crystal; symmetry; case; measured; method; remark; result
CsRbAuCl; R3m, #160; -; -; HSE; -; conduction-band effective mass 0.44 m_0
Sr3HfNb2O9; P4/mmm, #123; -; -; GGA-PBEsol; -; density of states within about 0.4 eV of the Fermi energy 0.170 states/eV per atom
La3Pd6Zn2Al; P-3m1, #164; -; -; PET-OMAD-S (machine-learned potential); -; lowest ω_opt(Γ) (< 0 if imaginary) 31.09 cm⁻¹
SnSeTe; C2/m, #12; -; -; HSE; -; density of states within about 0.2 eV of the Fermi energy 0.300 states/eV per atom
CdZn2S2Te; P3m1, #156; (11-20) surface, 10.2 Å thick layer; -; HSE; -; E_surf 0.26 J m⁻²
NbMo2RuN4; P3m1, #156; -; -; HSE; -; density of states within about 0.4 eV of the Fermi energy 0.355 states/eV per atom
NbPd2Al; P4/mmm, #123; neutral Nb antisite on the Al site (NbAl), 32-atom supercell, referenced to the pure elements; -; HSE; doubtful: it includes the strain energy of another functional's geometry; energy of formation 2.86 eV
Fe2CoNiGe8; Immm, #71; -; -; LDA; -; net magnetization 0.10 Bohr magnetons per atom
Ti4C3Ge MAX phase; -; In at the Ge position (InGe), x_In = 16.7%; -; r²SCAN; -; "unit-cell parameter a 3.092 angstrom; cell parameter along the c axis 22.96 angstrom; doped-site bond distance d_avg, averaged over the 12 nearest neighbours 2.972 angstrom; ΔV/V (per-atom volumes) 1.203 %"
Rb2ZrBr6; Fm-3m, #225; (111) surface, 12.3 Å thick layer; -; HSE; -; EA 3.14 eV
zinc-blende BP; F-43m; Sb substituting for B, 1 in 27; -; HSE; doubtful: it includes the strain energy of another functional's geometry; substitutional energy 7.22 eV
LaPtCu4; P-6m2; -; -; MS-B86bl; -; density of states within about 0.4 eV of the Fermi energy 0.454 states/eV per atom
KNa2Sb; Fm-3m; (110) surface, 13.6 Å film; KNa2Sb (cubic, AlCu2Mn type, Fm-3m): band gap = 1.0 eV (p-type); HSE; -; calculated energy band gap 0.93 eV
CaPt2In; P6_3/mmc, #194; -; -; HSE; -; calculated energy band gap 0.00 eV
PtV2S6; -; Sn substituting for V in a sheet, 1 in 6; -; vdW-DF2; -; density of states within about 0.4 eV of the Fermi energy 0.309 states/eV per atom
Pd7Cu5; C2/m, #12; (100) surface, 3.6 Å thick layer; -; HSE; -; calculated energy band gap 0.00 eV